Simulation summary

Gd$_2$Ti$_2$O$_7$ [C2/m] was studied in r2SCAN and HSE06, where its vibrational frequency with the highest IR intensity equals 626 cm⁻¹, its IR intensity of the most intense mode equals 3694 km/mol, its combined IR intensity of all vibrational modes equals 13744 km/mol and its maximum polar-mode LO frequency ω$_{LO}$ equals 933 cm⁻¹.
NaMnF$_3$ [Pnma] was studied in r2SCAN+U and HSE06, where its vibrational frequency with the highest IR intensity equals 384 cm⁻¹, its IR intensity of the most intense mode equals 174 km/mol, its combined IR intensity of all vibrational modes equals 1069 km/mol and its maximum polar-mode LO frequency ω$_{LO}$ equals 501 cm⁻¹.
Within r2SCAN, Sr4ZrN4 [P-1] is found to have a vibrational frequency with the highest IR intensity of 466 cm⁻¹, an IR intensity of the most intense mode of 1833 km/mol, a combined IR intensity of all vibrational modes of 9005 km/mol and a maximum polar-mode LO frequency ω$_{LO}$ of 666 cm⁻¹.
Within r2SCAN, marcasite-type RuAs$_2$ [Pnnm] is found to have a vibrational frequency with the highest IR intensity of 203 cm⁻¹, an IR intensity of the most intense mode of 751 km/mol, a combined IR intensity of all vibrational modes of 1783 km/mol and a maximum polar-mode LO frequency ω$_{LO}$ of 311 cm⁻¹.
Within r2SCAN and HSE06, Mn(IO$_3$)$_2$ [P2$_1$] is found to have a vibrational frequency with the highest IR intensity of 719 cm⁻¹, an IR intensity of the most intense mode of 1318 km/mol, a combined IR intensity of all vibrational modes of 4879 km/mol and a maximum polar-mode LO frequency ω$_{LO}$ of 811 cm⁻¹.
Ca$_3$BN$_3$ [P4/mmm] was studied in r2SCAN, where its vibrational frequency with the highest IR intensity equals 240 cm⁻¹, its IR intensity of the most intense mode equals 2281 km/mol, its combined IR intensity of all vibrational modes equals 6835 km/mol and its maximum polar-mode LO frequency ω$_{LO}$ equals 1775 cm⁻¹.
Within r2SCAN+rVV10 and r2SCAN, MgHgSn2P4 [I-4] is found to have a vibrational frequency with the highest IR intensity of 288 cm⁻¹, an IR intensity of the most intense mode of 792 km/mol, a combined IR intensity of all vibrational modes of 3039 km/mol and a maximum polar-mode LO frequency ω$_{LO}$ of 380 cm⁻¹.
Within r2SCAN+rVV10 and r2SCAN, InTeBr [P21/c] is found to have a vibrational frequency with the highest IR intensity of 154 cm⁻¹, an IR intensity of the most intense mode of 85.8 km/mol, a combined IR intensity of all vibrational modes of 304 km/mol and a maximum polar-mode LO frequency ω$_{LO}$ of 224 cm⁻¹.
Within r2SCAN+rVV10 and r2SCAN, Sr2ZnAs2 [Ibam] is found to have a vibrational frequency with the highest IR intensity of 160 cm⁻¹, an IR intensity of the most intense mode of 345 km/mol, a combined IR intensity of all vibrational modes of 1383 km/mol and a maximum polar-mode LO frequency ω$_{LO}$ of 219 cm⁻¹.
Within r2SCAN, Sr$_3$SmRhO$_6$ [R$\bar{3}$c] is found to have a vibrational frequency with the highest IR intensity of 472 cm⁻¹, an IR intensity of the most intense mode of 1797 km/mol, a combined IR intensity of all vibrational modes of 6611 km/mol and a maximum polar-mode LO frequency ω$_{LO}$ of 585 cm⁻¹.
Within r2SCAN+U and HSE06, CaMn$_2$SnO$_6$ [R3] is found to have a vibrational frequency with the highest IR intensity of 464 cm⁻¹, an IR intensity of the most intense mode of 2691 km/mol, a combined IR intensity of all vibrational modes of 7660 km/mol and a maximum polar-mode LO frequency ω$_{LO}$ of 629 cm⁻¹.
Within r2SCAN+U and PBEsol+U, Bi2Fe4O9 [Pbam] is found to have a vibrational frequency with the highest IR intensity of 337 cm⁻¹, an IR intensity of the most intense mode of 2156 km/mol, a combined IR intensity of all vibrational modes of 14557 km/mol and a maximum polar-mode LO frequency ω$_{LO}$ of 831 cm⁻¹.